DFT results

[r²SCAN+rVV10 with HSE06 band edges] Se₂S (C2), point defect V_S, in the growth regime where the defect forms most readily (remark: From another starting structure this defect rearranged the whole cell, so a lower form exists, its energies are upper limits, and its levels may be wrong): formation energy with Fermi level in mid gap = 1.01 eV
[r²SCAN with HSE06 band edges] Ca₄Ta₂O₉ (P2₁/c), point defect V_Ta, 4e site (0.17, 0.51, 0.34): transition level above valence band (-3/-5) = 3.07 eV, transition level below conduction band (-3/-5) = 2.51 eV
[r²SCAN+rVV10] Cs3Nb2Br9 (P63/mmc), (10-10) surface, ending in Br over half a plane of Cs and 4 Br: outer atoms move out from slab middle (Br) = 0.00 Å
[DD-RSH-CAM] KNaS (Pnma), point defect Ba_K (remark: further charges may be stable): transition level above valence band (+1/0) = 4.81 eV, transition level below conduction band (+1/0) = 0.07 eV